Simulation summary

the gas-phase dissociation SbH2(OEt)⁻ → SbH(OEt) + H⁻
functional: ωB97M-V//ωB97X-D3(BJ)
remark: not checked against measurements
dissociation energy at 0 K: 2.02 eV

breakup of the free negative ion Ti(NH2)⁻ into separated Ti and NH2⁻ fragments
functional: ωB97M-V//ωB97X-D3(BJ)
remark: not checked against measurements; a ground state's spin is unsure
dissociation energy at 0 K: 3.32 eV

gas-phase dissociation Ta(NtBu)H3⁺ (rearranged) → TaH3⁺ + NtBu
functional: ωB97M-V//ωB97X-D3(BJ)
remark: not checked against measurements
dissociation energy at 0 K: 6.23 eV

gas-phase dissociation InMe2(SiMe3)⁻ → InMe(SiMe3)⁻ + CH3
functional: ωB97M-V//ωB97X-D3(BJ)
remark: not checked against measurements
dissociation energy at 0 K: 1.83 eV